DFT results

zinc telluride [F-43m], hydrogen interstitial defect, μ_tot(q = 0) = 1 μB, μ_tot(q = -1) = 0 μB by HISS (remark: one charge is never the lowest (negative U); from an extrapolated curve; such values missed their lab check) -> Franck–Condon energy EFC in final charge state 0, from the ground-state geometry of initial charge state -1 1.24 eV
amorphous In-Ga oxide (In:Ga = 1:2), O atom (bonded to 3 In and 1 Ga; 3.06 Å from the defect) at interstitial H (charge +1; as a hydroxyl; nearest metals Ga at 2.5 Å, In at 2.6 Å, Ga at 2.7 Å, Ga at 2.8 Å and In at 3.2 Å) by DFT-r2SCAN (remark: such values missed their lab check; a learned potential made the glass) -> ¹⁷O quadrupole coupling constant (C_Q) 1.59 MHz, asymmetry ηQ of the quadrupole coupling tensor 0.73
Ge₄Se₃S [P-1], manganese on the germanium site, chemically ordered alloy, 2i lattice site, coordination shell of 1 S and 2 Se with mean radius 2.53 Å by r2SCAN+rVV10 -> Bader charge of the Mn atom in charge state 0 1.15 e
alpha-gallium mononitride, arsenic-nitrogen pair (As(N)–Nᵢ), μ_tot(q = +2) = 1 μB, μ_tot(q = +1) = 0 μB by HISS (remark: it has rearranged away from the named sites; one charge is never the lowest (negative U); the pair isn't bound at some charges; such values missed their lab check) -> Franck–Condon energy EFC in final charge state +2, from the ground-state geometry of initial charge state +1 0.65 eV, mean number of phonons emitted (Huang–Rhys factor) on relaxing in charge state +2 from the charge +1 geometry 16, effective phonon energy ħΩ in charge state +2, along the +2/+1 configuration coordinate 34 meV, Franck–Condon energy EFC in final charge state +1, from the ground-state geometry of initial charge state +2 0.69 eV, mean number of phonons emitted (Huang–Rhys factor) on relaxing in charge state +1 from the charge +2 geometry 18, effective phonon energy ħΩ in charge state +1, along the +2/+1 configuration coordinate 34 meV
the reaction SiH3N(CH3)2* → N(CH3)2* + SiH3* on Co/Si-terminated CoSi(100) precovered with 4.3 PF3 per nm², 1.17 nm² cell by harmonic transition-state theory on RPBE//rev-vdW-DF2 (remark: an adsorbed state may be short-lived; only an estimate, as no saddle converged; may be too fast, as any rise to the separated fragments isn't counted) -> log10(kf/s⁻¹) at 200 °C -22.7, log10(kf/s⁻¹) at 300 °C -16.8, log10(kf/s⁻¹) at 400 °C -12.7
ZrO₂ in the antipolar orthorhombic phase, space group Pbca (No. 61), epitaxial constraint: polar phase (101), biaxial strain +1%, orientation chosen by lowest energy for this phase by DFT (LDA) (remark: not checked against measurements) -> energy relative to the polar orthorhombic Pca2_1 film -9.9 meV per formula unit
anatase TiO₂(001) fluorinated with 4.7 terminal F nm⁻², with 4.7 O nm⁻² each exchanged for 2 F, 1.28 nm² surface cell by rev-vdW-DF2//r2SCAN+rVV10 (remark: a rebuilt layer, which a real surface needn't reach) -> vacuum-level shift ΔE_vac from the unmodified surface, with the slab-interior potential as reference 0.56 eV
amorphous InGa₃Zn₂O₈ capped with amorphous HfO₂, O atom (bonded to 3 Hf at 2.05 to 2.11 Å; 4.0 Å from the defect's centre; 3.9 Å into the amorphous HfO2 from the interface) at an O vacancy (charge +2; 5.8 Å into the amorphous HfO2 from the interface) in a stack by PBEsol ΔSCF on HSE06 geometries (remark: atoms' shifts narrowly missed their lab check; one small model of the interface) -> O 1s binding energy shift relative to the average inside the defect-free amorphous HfO₂ 0.11 eV, O 1s initial-state shift with respect to the average binding energy in the interior of the amorphous HfO₂ without the defect 0.07 eV, final-state contribution to the O 1s core-level shift relative to the mean line inside defect-free amorphous HfO₂ 0.04 eV
ditantalum carbide [P-3m1], oxygen interstitial defect, energetically preferred site, O with 4 neighboring Ta by DFT-r2SCAN -> nearest O–Ta separation 1.93 Å, shortest distance from O to any Ta site of the undistorted host lattice 1.78 Å
wurtzite AlN [P63mc], Mg on Al's site next to S on N's site, charge +1, spin 1/2, about Cs symmetry, nucleus: Al with 4 N at 1.87 to 1.90 Å, 4.63 Å from the atom with the most spin, mean of 2 alike by r2SCAN on HSE06 geometries (remark: the isotropic part lacks core polarization) -> a_iso(²⁷Al) -2.07 MHz, ²⁷Al anisotropic hyperfine constant b (A∥ = a + 2b) 1.18 MHz
Hf₀.₅Zr₀.₅O₂(100) thin-film capacitor (tetragonal P42/nmc phase, Rh(110) electrodes, short-circuited), 8 cation planes thick, ordered alloy, clamped to the polar phase's lattice, pseudocubic indices, fourfold axis in the plane along the polar phase's long axis, fcc Rh strained to fit the film, abrupt single-domain model, planes counted from an interface, mean of both sides by r2SCAN+rVV10 (remark: not checked against measurements; the film didn't stay uniform, so its phase and any polarization are only the starting ones) -> DOS at the Fermi level in cation layer 1 0.0815 per eV per cation, DOS at the Fermi level in cation layer 2 0.00465 per eV per cation, DOS at the Fermi level in cation layer 3 0.00040 per eV per cation, DOS at the Fermi level in cation layer 4 3.2e-05 per eV per cation
Ge(100)-(2×1), with one OH and one H on each dimer, and every OH on the same side of the row, surface O atom (bonded to H, and to Si of the adsorbate; donating an H bond to O; 0.1 Å below the adsorbate-free surface's top heavy atom; one of 2 alike) beside reacted SiH2I2 (split into H3IO2Si (with H2O2 from the slab, with no bond to the surface), H (on Ge) and I (on Ge)), coverage 0.78 per nm² by r2SCAN ΔSCF on r2SCAN+rVV10 geometries (remark: its lab check passed, but had no case like this; other products may be lower) -> O 1s core ionization energy (relative to the vacuum level of the surface with no adsorbate, calibrated using one experimental peak) 536.62 eV
missing O atom near the interface of amorphous La₂O₃ with amorphous HfO₂, 1.2 Å from interface 2 in a-HfO₂, coordinated by 3 Hf and 1 La by DFT-HSE06 (remark: one site in one model; a metastable level; the glass itself may hold the carrier; this method missed its lab check; includes rebonding) -> vertical CTL (+1 → 0) referenced to the VBM of a-La₂O₃ 4.77 eV, ionic relaxation energy in charge state 0 after a vertical transition from charge state +1 0.91 eV, vertical CTL (0 → +1) referenced to the VBM of a-La₂O₃ 2.67 eV, ionic relaxation energy in charge state +1 after a vertical transition from charge state 0 1.19 eV, configuration coordinate displacement ΔQ for the +1/0 transition 17.3 amu^½ Å
sapphire (aluminum(III) oxide), magnesium-silicon pair (Mg(Al)–Si(Al)), charge +1, spin 1/2, about C1 symmetry, nucleus: O with 3 Al at 1.87 to 2.05 Å and 1 Mg at 2.33 Å, with the most spin by DFT-HSE06 -> principal component of A(¹⁷O) with the smallest absolute value 60.1 MHz, ¹⁷O principal hyperfine coupling constant (middle by magnitude) 60.4 MHz, ¹⁷O HFC principal value Aii (greatest in magnitude) -270 MHz, core spin-polarisation contribution to A_iso(¹⁷O) 92.5 MHz
a bilayer of MoSSe (Se-Mo-S from the bottom) on MoSSe (S-Mo-Se from the bottom) with its upper layer shifted 5/12 of the cell's long diagonal from AbA AbA stacking, under a vertical pressure of 1 GPa, sites lettered from the bottom, anions in capitals, AbA BcB is at 1/3 by r2SCAN+rVV10 (remark: not checked against measurements) -> energy (enthalpy) difference with respect to the AbA BcB configuration 10.61 meV per unit cell, van der Waals gap (distance between facing atomic planes) 3.236 Å, ΔV (top vacuum − bottom vacuum) -30.8 mV
cubic zinc monosulfide, gold interstitial defect, in the lowest-energy configuration along its migration path by DFT-r2SCAN (remark: not checked against measurements) -> relaxation volume in charge state +1 with the Fermi level at the valence band maximum 29.5 Å3, relaxation volume for q = +1, EF at the CBM 38.9 Å3